DFT results

Task: estimate the HSE06 hybrid DFT result for a neutral vacancy on the Sb sublattice (VSb) in LaPtSbO6 (#149) (simulation box of 54 atoms).
Answer: calculated widest gap near the Fermi level 2.298 eV, calculated gap between filled and empty levels 0.371 eV, net spin moment of the cell 1 μB and largest spin moment on one atom 0.153 μB

Task: estimate the r2SCAN meta-GGA result for neutral interstitial Ir (Ir_i) in sodium iridium fluoride Na2IrF6 (#162) (27-atom supercell, elemental reference states) (remark: doubtful).
Answer: formation energy 2.77 eV

Q: What does AM05 give for a P-for-Se substitution (PSe) in BiSeO (#139) (1-in-10 replacement) (remark: doubtful: the moment doesn't fit the electron count, so bands are partly filled on this k-mesh)?
A: The net spin moment of the cell is 0.640 μB and the largest spin moment on one atom is 0.082 μB.

Q: What does MACE-MPA-0 (machine-learned potential) give for an As-for-Ge substitution (AsGe) (9-fold site) in calcium germanide Ca5Ge3 (#140) (1-in-12 replacement)?
A: The substitution energy is -0.96 eV.

Q: What does TM give for a neutral vacancy on the Fe sublattice (VFe) in FeCo4Al3 intermetallic (#123) (32-atom supercell, elemental reference states) (remark: doubtful: it includes the strain energy of another functional's geometry)?
A: The formation energy is 2.84 eV.

Q: What does PET-OMat-S (machine-learned potential) give for V5Co8 intermetallic (#166)?
A: The elastic constant C44 is 77.50 GPa, the Poisson's ratio (Hill average) is 0.288, the longitudinal speed of sound in a polycrystal is 6.375 km/s, the transverse speed of sound in a polycrystal is 3.478 km/s and the elastic Debye temperature is 509.7 K.

Task: estimate the DFT (PBEsol) result for the (110) surface of MoIr (P4/mmm) (9.7 Å film).
Answer: work function 4.73 eV

Task: estimate the DFT (PBEsol) result for the vanadium chromium iron silicide VCrFeSi (#216).
Answer: bulk modulus 251 GPa